aqueous [WO4]²⁻, tetrahedral, singlet
functional: B3LYP-D4/C-PCM with no outer waters
d(W–O_oxo): 1.795 Å